First-principles data

ZrSi₂GeO₈ in Cm, No. 8 | hybrid DFT (HSE06) | theoretical band gap: 5.59 eV
ThCuPO in P4/nmm, No. 129, -1% biaxial strain in the (110) plane | MACE-MPA-0 (machine-learned potential) | energy relative to the unstrained cell: 2.011 meV/atom | mean in-plane stress, positive in tension: -2.049 GPa
intermetallic Co₆NiTa₂V₂ in P3m1, No. 156, -3% biaxial strain in the (0001) plane | DFT (PBEsol) | volume: 11.7 Å³ per atom
Sr2SnS3 in C2/c | PBEsol+D3 (remark: doubtful: it includes the strain energy of another functional's geometry) | formation energy: -1.82 eV per atom